DFT results

formula & space group & method & mean linear thermal expansion at 300 K in the full quasi-harmonic approximation by r2SCAN [10⁻⁶/K] & share of the positive part of the expansion at 300 K that modes with a negative Grüneisen parameter cancel, by r2SCAN [%] & experiment \\
\hline
wolframite-type InNbO4 & - & DFT-r2SCAN & 4.5 & 3 & - \\
tetragonal BeCu2S4Sn & I-42m & DFT-r2SCAN & 10.0 & 2 & - \\
monoclinic Bi8Ca8GaSe32Y7 & Cm & DFT-r2SCAN & 12.9 & 0.00 & - \\
Hf2Se & P63/mmc & DFT-r2SCAN & 7.7 & 0.00 & - \\
Y3In2Ga3O12 & Ia-3d & DFT-r2SCAN & 7.4 & 0.00 & - \\
orthorhombic MgOZr3 & Cmcm & DFT-r2SCAN & 8.5 & 0.00 & - \\
B2 TiRu & Pm-3m & DFT-r2SCAN & 6.5 & 0.00 & - \\
NTi & - & DFT-r2SCAN & 7.2 & 0.00 & linear thermal expansion coefficient = 9.35 10⁻⁶/K (cubic) \\
tetragonal NNbZr & P4/nmm & DFT-r2SCAN & 5.6 & 0.00 & - \\
AlN3Ti4 MAX phase & - & DFT-r2SCAN & 7.3 & 0.00 & linear thermal expansion coefficient = 9.7 10⁻⁶/K (dilatometry) \\
ZrPtSi & Pnma & DFT-r2SCAN & 8.5 & 0.00 & - \\
monoclinic O6SbScSr2 & - & DFT-r2SCAN & 9.0 & 0.00 & - \\